DFT results

Task: estimate the HSE result for an O vacancy near the interface of amorphous ZrO2 on amorphous Al2O3 (4.1 Å into the amorphous ZrO2 from interface 2, at a site bonded to 3 Zr) (remark: one site in one model; shallow levels aren't counted; a lower structure may be missing).
Answer: stable charge state at the VBM of amorphous ZrO₂ 2 e and stable defect charge for the Fermi level at the bottom of the conduction band of amorphous ZrO₂ 0.00 e